Calculated properties

BN(110) (F4̄3m) covered by MnIr(110) (P4/mmm) by r2SCAN+rVV10 (remark: this method failed a lab check: work of separation) => interface separation energy 2.24 J/m^2
AcBr₃(101̄1) (P6₃/m) covered by CrB(010) (Cmcm) by r2SCAN+rVV10 (remark: this method failed a lab check: work of separation) => interface separation energy 0.83 J/m^2
BiVO₄(010) (Pbcn) with a HfZrO₄(001) (P2₁) [ferroelectric hafnia (100)] overlayer by r2SCAN+rVV10 with HSE06 band edges => valence band step from BiVO₄ to HfZrO₄ -0.21 eV, conduction band step from BiVO₄ to HfZrO₄ 1.96 eV
Ti₅Si₄(001) (P4₁2₁2) covered by Ta₂C(101̄0) (P3̄m1) by r2SCAN+rVV10 => interface separation energy 5.29 J/m^2, shortest nearest-neighbor distance across the interface 1.87 angstrom, Φ(Ta₂C) − Φ(Ti₅Si₄) -0.23 eV
film of Au(001) on Mn5Si3-structured Ti₅Si₃(101̄0) by r2SCAN+rVV10 => interlayer distance at the interface 1.77 angstrom
Ti₃Au/β-Ga₂O₃(001) by r²SCAN => γ_int -3.03 J/m^2
Ca₃Ti₂O₇(100) (Cmc2₁) covered by SnO(001) (P4/nmm) by r2SCAN+rVV10 => interface separation energy 0.41 J/m^2, shortest nearest-neighbor distance across the interface 3.36 angstrom, interfacial dipole -0.04 eV
Gd/ZnS(110) by r2SCAN with HSE06 band edges (remark: this method failed a lab check: a barrier's change between two contacts on one III–V crystal; this method failed a lab check: a barrier's change between two nitrides or other such compounds on Si or Ge; 4f levels left out) => n-type barrier height 0.65 eV, p-type barrier height 2.71 eV
MoSe₂(0001) (P6₃/mmc) with a Ta₂O₅(100) (C2/c) overlayer by r2SCAN+rVV10 with HSE06 band edges => valence band step from MoSe₂ to Ta₂O₅ -2.95 eV, conduction band step from MoSe₂ to Ta₂O₅ 0.33 eV
In₀.₈₇₅Ga₀.₁₂₅P/InAs₀.₆₈₇₅P₀.₃₁₂₅ interface, pseudomorphic on InP(001) by HSE06 + SOC => conduction band step from In₀.₈₇₅Ga₀.₁₂₅P to InAs₀.₆₈₇₅P₀.₃₁₂₅ -0.330 eV, valence band step from InAs₀.₆₈₇₅P₀.₃₁₂₅ to In₀.₈₇₅Ga₀.₁₂₅P -0.384 eV, calculated band gap of In₀.₈₇₅Ga₀.₁₂₅P 1.345 eV, calculated band gap of InAs₀.₆₈₇₅P₀.₃₁₂₅ 0.631 eV
Al(111) on BeO(11−20) (wurtzite structure) by r2SCAN+rVV10 (remark: this method failed a lab check: a work of adhesion's change between two substrates) => work of interfacial separation per unit area 0.40 J/m^2, W_adh (upper limit 2 × metal surface energy) 0.40 J/m^2, wetting angle 127 deg
film of Al(111) on rutile-structured MgF₂(101) by r2SCAN+rVV10 => interlayer distance at the interface 2.24 angstrom
ScNiSb(110) (F4̄3m) with a RuSb₂(010) (Pnnm) overlayer by r2SCAN+rVV10 with HSE06 band edges => valence band step from ScNiSb to RuSb₂ -0.60 eV, conduction band step from ScNiSb to RuSb₂ -0.43 eV
NiGe(001) (Pnma) covered by LaMg(100) (Pm3̄m) by r2SCAN+rVV10 => interface separation energy 3.04 J/m^2, shortest nearest-neighbor distance across the interface 2.83 angstrom, Φ(LaMg) − Φ(NiGe) -2.00 eV
PrOBr(001) (P4/nmm) with an YNiSb(100) (F4̄3m) overlayer by r2SCAN+rVV10 with HSE06 band edges (remark: 4f levels left out) => valence band step from PrOBr to YNiSb 4.09 eV, conduction band step from PrOBr to YNiSb -0.88 eV
amorphous BeSrO2 on 4H-SiC by r²SCAN (remark: a learned potential made the glass) => ρ (insulator) 3.771 g/cm^3, high-frequency dielectric constant of the insulator 2.975
largely disordered NiTi in contact with Al₂O₃, with 4.5 interfacial O atoms per nm² by r2SCAN with HSE06 band edges (remark: a learned potential made the glass; doubtful) => p-type barrier height 4.53 eV
TiC(100) (Fm3̄m) on top of Si₃Ge(112) (P4̄m2) [diamond structure (110)] by r2SCAN+rVV10 with HSE06 band edges (remark: this method failed a lab check: a barrier's change between two metals on one substrate) => n-type barrier height -0.03 eV, p-type barrier height 0.86 eV
ScN(100) (Fm3̄m) covered by Ba₄Ta₂O₉(101̄0) (P6₃/m) by r2SCAN+rVV10 => interface separation energy 0.51 J/m^2, shortest nearest-neighbor distance across the interface 2.19 angstrom, interfacial dipole -1.49 eV
Pm-3m MgAu(100) on Ia-3d Y3Al5O12(100) by r2SCAN+rVV10 (remark: this method failed a lab check: work of separation) => interface separation energy 1.51 J/m^2
interfacial aluminum impurity on silicon lattice sites, MoSi₂(110) on Si(111), impurity sheet density 1.95×10¹⁴ cm⁻² by HSE06 (remark: an idealized interface; the same calculation in r2SCAN failed its lab check) => n-type Schottky barrier Φ_Bn 0.68 eV, hole Schottky barrier height 0.47 eV
Zr₅Si₃/4H-SiC(0001̄) by r²SCAN => γ_int 1.69 J/m^2
Sc₅Si₃/Si(111), with N segregation by r2SCAN with HSE06 band edges (remark: this method failed its lab check) => n-type barrier height 0.31 eV, p-type barrier height 0.80 eV
GaP/Al₀.₁₂₅Ga₀.₈₇₅P interface, pseudomorphic on GaP(001) by HSE06 + SOC => conduction band step from GaP to Al₀.₁₂₅Ga₀.₈₇₅P -0.061 eV, valence band step from Al₀.₁₂₅Ga₀.₈₇₅P to GaP 0.073 eV, calculated band gap of GaP 2.218 eV, calculated band gap of Al₀.₁₂₅Ga₀.₈₇₅P 2.230 eV